[DFT-PBEsol] hydroxylated m-HfO2(-111) surface (OH coverage: 2.3 nm⁻² terminal, 2.3 nm⁻² bridging), band of the O-H stretch of OH bonded to Hf (3 modes per cell) at the reacting site before the step O-H* + HfI4 → O-HfI3* + HI, 1.3 nm² surface cell (remark: not checked against measurements): IR intensity per cell from the dynamic dipole normal to the surface = 32 km/mol
[PBE0-D3(BJ)] the gas-phase reaction HfEtCl3 → HfHCl3 + C2H4: magnitude of the imaginary vibrational frequency at the first-order saddle point = 171 1/cm, C-H distance of the breaking bond at the TS = 1.856 angstrom, Hf-C distance of the breaking bond at the TS = 2.519 angstrom, interatomic distance between hafnium and hydrogen in the transition state, for the bond that forms = 1.841 angstrom